First-principles data

r2SCAN ΔSCF on r2SCAN+rVV10 geometries gives a surface Ga atom (bonded to 3 O, and to O of the adsorbate; 2.0 Å below the adsorbate-free surface's top heavy atom) beside reacted MoO2Cl2 (split into ClMoO2 (on Ga and O) and Cl (on Zn)) on clean amorphous InGaZnO4 surface (at a coverage of 0.86/nm²) (remark: its lab check passed, but had no case like this; one small patch, and a learned potential made the glass; its calibration, in a metal, may not carry over; other products may be lower) a Ga 2p3/2 BE (vs. E_vac of the adsorbate-free surface, one-point calibration to experiment) of 1123.65 eV.